Within PBE+D3(BJ), a two-dimensional (2D) nanosheet of TaSnS<sub>3</sub>Se (space group Pm, #6) (layer count 1) is found to have a calculated VBM–CBM gap of 0.00 eV.
The (100) surface of RbAuO<sub>2</sub> (space group Cmcm, #63) (slab thickness = 7.1 Å) was studied in HSE06@PBE, where its calculated VBM–CBM gap equals 2.64 eV.